Computed values

When a pair made of a substitutional Si impurity at the Ga site and a Ga-site vacancy (Si_Ga–V_Ga) in hexagonal GaN (charge 0, spin 1, about C1 symmetry, nucleus: Ga with 4 N at 1.93 to 1.95 Å, 3.89 Å from the atom with the most spin, mean of 2 alike) is calculated with PBEsol on HSE06 geometries (remark: the ground state is unsure; the isotropic part lacks core polarization), the isotropic ⁶⁹Ga hyperfine coupling a is -41.1 MHz and the axial ⁶⁹Ga hyperfine coupling b (A∥ = a + 2b) is 0.73 MHz.